DFT results

Formula	System	Theory	Remark	Result
initially clean Mo(211) after adsorption of 2.1 Br atoms per nm²	reaction 1/2 Br2(g) → Br(surface), 0.97 nm² surface cell	rev-vdW-DF2//r2SCAN+rVV10	r2SCAN+rVV10 missed its lab check; its electronic state is in doubt; r2SCAN+rVV10's magnetism here may be an artefact	coverage-averaged reaction energy, 0 → this coverage -3.05 eV; ΔE<sub>r</sub> averaged over the coverage interval starting at 1.0 nm⁻² and ending at this coverage -3.10 eV
initially unpassivated InP(110) with chlorine adsorbed to an areal density of 2.7 atoms/nm²	reaction HCl(g) → Cl(surface) + 1/2 H2(g), 1.47 nm² surface cell	rev-vdW-DF2//r2SCAN+rVV10	r2SCAN+rVV10 missed its lab check on metals; a rebuilt layer, which a real surface needn't reach	coverage-averaged reaction energy, 0 → this coverage -1.01 eV
F-covered AlN(0001) having three F atoms for each four uppermost Al, at an adsorbed HF coverage of 1.0 nm⁻²	reaction HF(g) → HF(surface, split or whole), 1.00 nm² surface cell	r2SCAN+rVV10	not checked against measurements; a rebuilt layer, which a real surface needn't reach; the polar slab has an unscreened field	coverage-averaged reaction energy, 0 → this coverage -1.78 eV
initially bare 4H-SiC(11-20), after adsorbing 7.5 S per nm²	reaction 1/2 S2(g) → S(surface), 1.07 nm² cell	HSE06//r2SCAN+rVV10	r2SCAN+rVV10 missed its lab check on metals	coverage-averaged reaction energy, 0 → this coverage -2.04 eV; ΔE<sub>r</sub> averaged over the coverage interval starting at 3.7 nm⁻² and ending at this coverage -1.87 eV
F-adsorbed cubic TaN(100) (θ = 7.8 F/nm², initially adsorbate-free surface)	reaction HF(g) → F(surface) + 1/2 H2(g), 0.77 nm² surface cell	r2SCAN+rVV10	not checked against measurements; r2SCAN+rVV10's magnetism here may be an artefact; the starting surface has a lower form	coverage-averaged reaction energy, 0 → this coverage -1.96 eV
initially clean Nb(110) after adsorption of 13.0 S atoms per nm²	reaction 1/2 S2(g) → S(surface), 0.92 nm² surface cell	r2SCAN+rVV10	this method missed its lab check; a rebuilt layer, which a real surface needn't reach	coverage-averaged reaction energy, 0 → this coverage -3.55 eV; ΔE<sub>r</sub> averaged over the coverage interval starting at 9.8 nm⁻² and ending at this coverage -2.98 eV
initially unpassivated HfN(100) with fluorine adsorbed to an areal density of 7.4 atoms/nm²	reaction 1/2 F2(g) → F(surface), 0.81 nm² surface cell	RPBE//r2SCAN+rVV10	not checked against measurements; r2SCAN+rVV10's magnetism here may be an artefact	coverage-averaged reaction energy, 0 → this coverage -4.75 eV; ΔE<sub>r</sub> averaged over the coverage interval starting at 4.9 nm⁻² and ending at this coverage -4.40 eV
β-Si<sub>3</sub>N<sub>4</sub>(10-10) with 4.5 NH<sub>2</sub> and 4.5 NH per nm², after adsorbing 3.0 HCl per nm²	reaction HCl(g) → HCl(surface, split or whole), 1.32 nm² surface cell	r2SCAN+rVV10	not checked against measurements	coverage-averaged reaction energy, 0 → this coverage -1.30 eV; ΔE<sub>r</sub> averaged over the coverage interval starting at 1.5 nm⁻² and ending at this coverage -1.18 eV
Cl-saturated Ge(111) (one Cl bonded to each top Ge atom) after 1.6 Cl per nm² has been adsorbed	reaction 1/2 Cl2(g) → Cl(surface), 1.25 nm² surface cell	RPBE//r2SCAN+rVV10	r2SCAN+rVV10 missed its lab check on metals; a rebuilt layer, which a real surface needn't reach	coverage-averaged reaction energy, 0 → this coverage -0.16 eV
initially clean Ru(10-10) after adsorption of 4.4 H atoms per nm²	reaction H(g) → H(surface), 0.92 nm² surface cell	rev-vdW-DF2//r2SCAN+rVV10	r2SCAN+rVV10 missed its lab check; its electronic state is in doubt; r2SCAN+rVV10's magnetism here may be an artefact	coverage-averaged reaction energy, 0 → this coverage -2.99 eV
reconstructed clean C54-TiSi<sub>2</sub>(001) after adsorption of 3.8 Br per nm²	reaction HBr(g) → Br(surface) + 1/2 H2(g), 1.57 nm² surface cell	r2SCAN+rVV10	not checked against measurements; a rebuilt layer, which a real surface needn't reach	coverage-averaged reaction energy, 0 → this coverage -1.94 eV
initially clean Ta(110) after adsorption of 6.5 O atoms per nm²	reaction H2O(g) → O(surface) + H2(g), 0.92 nm² surface cell	rev-vdW-DF2//r2SCAN+rVV10	r2SCAN+rVV10 missed its lab check	coverage-averaged reaction energy, 0 → this coverage -2.59 eV
clean rutile SnO<sub>2</sub>(110) surface with 6.2 H nm⁻² adsorbed	reaction 1/2 H2(g) → H(surface), 1.29 nm² surface cell	HSE06//r2SCAN+rVV10	not checked against measurements; a rebuilt layer, which a real surface needn't reach; electrons probably enter the slab's conduction band, so it's sensitive to the cell and method; sensitive to the slab's thickness	coverage-averaged reaction energy, 0 → this coverage -0.71 eV; ΔE<sub>r</sub> averaged over the coverage interval starting at 4.7 nm⁻² and ending at this coverage -0.34 eV
initially unpassivated GaAs(110) with oxygen adsorbed to an areal density of 2.2 atoms/nm²	reaction H2O(g) → O(surface) + H2(g), 1.35 nm² surface cell	RPA@PBEsol//r2SCAN+rVV10	r2SCAN+rVV10 missed its lab check on metals; a rebuilt layer, which a real surface needn't reach	coverage-averaged reaction energy, 0 → this coverage -0.03 eV
initially bare Ir(100), after adsorbing 6.8 O per nm²	reaction O(g) → O(surface), 1.18 nm² cell	rev-vdW-DF2//r2SCAN+rVV10	r2SCAN+rVV10 missed its lab check	coverage-averaged reaction energy, 0 → this coverage -5.20 eV
initially unpassivated TiN(100) with sulfur adsorbed to an areal density of 11.2 atoms/nm²	reaction 1/2 S2(g) → S(surface), 0.71 nm² surface cell	r2SCAN+rVV10	not checked against measurements; a rebuilt layer, which a real surface needn't reach	coverage-averaged reaction energy, 0 → this coverage -1.25 eV; ΔE<sub>r</sub> averaged over the coverage interval starting at 8.4 nm⁻² and ending at this coverage -0.77 eV
initially clean Au(100) after adsorption of 3.0 Cl atoms per nm²	reaction Cl(g) → Cl(surface), 1.34 nm² surface cell	r2SCAN+rVV10	this method missed its lab check	coverage-averaged reaction energy, 0 → this coverage -2.91 eV
GaN(10-10):OH,H (one OH per top Ga, one H per top N) with 6.1 OH nm⁻² → Cl	reaction OH(surface) + HCl(g) → Cl(surface) + H2O(g), 0.99 nm² surface cell	r2SCAN+rVV10	not checked against measurements	coverage-averaged reaction energy, 0 → this coverage -0.43 eV; ΔE<sub>r</sub> averaged over the coverage interval starting at 4.1 nm⁻² and ending at this coverage -0.30 eV
silicon (100) surface, initially bare with p(2×2) buckled dimers, with 13.5 × 10¹⁴ N atoms/cm² adsorbed	reaction NH3(g) → N(surface) + 3/2 H2(g), 1.18 nm² surface cell	r2SCAN+rVV10	this method missed its lab check on metals; a rebuilt layer, which a real surface needn't reach	coverage-averaged reaction energy, 0 → this coverage -0.71 eV
initially clean Cu(100) after adsorption of 3.9 S atoms per nm²	reaction 1/2 S2(g) → S(surface), 1.01 nm² surface cell	RPBE//r2SCAN+rVV10	r2SCAN+rVV10 missed its lab check	coverage-averaged reaction energy, 0 → this coverage -2.04 eV; ΔE<sub>r</sub> averaged over the coverage interval starting at 1.0 nm⁻² and ending at this coverage -2.06 eV
initially bare α-Al2O3(0001), after replacing 7.3 O per nm² by S	reaction O(surface) + 1/2 S2(g) → S(surface) + 1/2 O2(g), 1.37 nm² surface cell	RPBE//r2SCAN+rVV10	not checked against measurements; a rebuilt layer, which a real surface needn't reach	coverage-averaged reaction energy, 0 → this coverage 1.91 eV
initially bare NiSi(010), in the setting Pnma, whose b is the shortest axis, after adsorbing 0.9 S per nm²	reaction 1/2 S2(g) → S(surface), 1.13 nm² cell	RPBE//r2SCAN+rVV10	not checked against measurements; a rebuilt layer, which a real surface needn't reach; the starting surface has a lower form	coverage-averaged reaction energy, 0 → this coverage -1.93 eV
initially clean Ag(111) after adsorption of 13.9 Br atoms per nm²	reaction 1/2 Br2(g) → Br(surface), 0.86 nm² surface cell	RPBE//r2SCAN+rVV10	r2SCAN+rVV10 missed its lab check; a rebuilt layer, which a real surface needn't reach	coverage-averaged reaction energy, 0 → this coverage -0.78 eV; ΔE<sub>r</sub> averaged over the coverage interval starting at 10.4 nm⁻² and ending at this coverage -0.71 eV
initially bare rutile TiO2(110), after replacing 3.5 O per nm² by S	reaction O(surface) + 1/2 S2(g) → S(surface) + 1/2 O2(g), 1.15 nm² surface cell	HSE06//r2SCAN+rVV10	not checked against measurements; sensitive to the slab's thickness	coverage-averaged reaction energy, 0 → this coverage 2.30 eV
initially bare bixbyite Y2O3(111), after replacing 4.6 O per nm² by 2 Br each	reaction O(surface) + Br2(g) → 2 Br(surface) + 1/2 O2(g), 1.94 nm² cell	rev-vdW-DF2//r2SCAN+rVV10	not checked against measurements; a rebuilt layer, which a real surface needn't reach	coverage-averaged reaction energy, 0 → this coverage -0.72 eV
initially unpassivated In<sub>0.5</sub>Ga<sub>0.5</sub>As(110) with chlorine adsorbed to an areal density of 2.7 atoms/nm²	reaction Cl(g) → Cl(surface), 1.46 nm² surface cell	RPBE//r2SCAN+rVV10	r2SCAN+rVV10 missed its lab check on metals; a rebuilt layer, which a real surface needn't reach; the alloy is an ordered stand-in	coverage-averaged reaction energy, 0 → this coverage -2.87 eV
diamond(100)-(2×1), with one H on each dimer atom, after replacing 1.0 H per nm² by Br	reaction H(surface) + 1/2 Br2(g) → Br(surface) + 1/2 H2(g), 1.01 nm² surface cell	r2SCAN+rVV10	this method missed its lab check on metals	coverage-averaged reaction energy, 0 → this coverage 0.00 eV
initially bare ZrN(100), after adsorbing 9.5 Br per nm²	reaction HBr(g) → Br(surface) + 1/2 H2(g), 0.84 nm² cell	rev-vdW-DF2//r2SCAN+rVV10	not checked against measurements	coverage-averaged reaction energy, 0 → this coverage -1.69 eV
hydroxylated MgO(111), with 13.1 bridging OH per nm², after adsorbing 4.4 HCl per nm²	reaction HCl(g) → HCl(surface, split or whole), 0.92 nm² cell	rev-vdW-DF2//r2SCAN+rVV10	not checked against measurements; a rebuilt layer, which a real surface needn't reach	coverage-averaged reaction energy, 0 → this coverage -0.78 eV; ΔE<sub>r</sub> averaged over the coverage interval starting at 2.2 nm⁻² and ending at this coverage -0.71 eV
hexagonal La<sub>2</sub>O<sub>3</sub>(0001), initially bare, with 5.8 O per nm² each replaced by 2 F	reaction O(surface) + F2(g) → 2 F(surface) + 1/2 O2(g), 1.20 nm² surface cell	RPBE//r2SCAN+rVV10	not checked against measurements; a rebuilt layer, which a real surface needn't reach; the slab may be too thin	coverage-averaged reaction energy, 0 → this coverage -5.92 eV